Computed values

According to HSE06 hybrid DFT, the (110) surface of Sc2FePt in P4/mmm (6.7 Å film) has a WF of 3.97 eV. At the HSE06 hybrid DFT level, the MoCoNi2Si5(100) surface in Imm2 (7.6 Å thin film) shows a WF of 4.45 eV. At the HSE06 hybrid DFT level, the PtAu(10-10) surface in P63/mmc (14.5 Å thin film) shows a WF of 5.49 eV. According to MS-PBEl, the HfRuCoAl(110) surface in F-43m (8.6 Å thin film) has a WF of 4.22 eV. At the r2SCAN meta-GGA level, a thin film exposing the (110) face of MoMnAs (thickness t ≈ 8 Å (ordered-cell indices), Fe substitution at the outermost Mn sites) shows a WF of 4.48 eV. At the r2SCAN+rVV10 level, the Ni2Zn2Ge(10-10) surface in P-3m1 (13.6 Å thin film) shows a WF of 4.48 eV. At the N12-SX level, the Y2Pd2Au(100) surface in P4/mbm (7.4 Å thin film) shows a WF of 3.02 eV. At the mBEEF level, a thin film exposing the (100) face of HfGe2BiO8 (~10 Å thick, outermost O replaced by Se) shows a WF of 6.14 eV. At the HSE06 hybrid DFT level, the CuAl2Se4(101) surface in I-42m (4.8 Å thin film) shows a WF of 6.40 eV. According to AM05, the (11-20) surface of La2CuZnSi2 in P-6m2 (8.3 Å film) has a WF of 2.94 eV. At the DFT (PBEsol) level, a thin film exposing the (001) face of LaPdGe2 (thickness t ≈ 9 Å) shows a WF of 3.88 eV. According to DFT-LDA, a 2D slab of NiCuS4 in C2/c (thickness of 2 layers) has a WF of 5.21 eV. According to r2SCAN+SOC, the AgSnBi(11-20) surface in R-3m (9.0 Å thin film) has a WF of 4.42 eV. At the r2SCAN+D3(BJ) level, the BaAgF6(010) surface in C2/m (3.8 Å thin film) shows a WF of 7.74 eV. At the r2SCAN meta-GGA level, the Ta5Nb6Pd(001) surface in Immm (13.7 Å thin film) shows a WF of 4.61 eV. According to r2SCAN+SOC, the TiRh5Ga4(110) surface in P4/mmm (8.3 Å thin film) has a WF of 4.74 eV.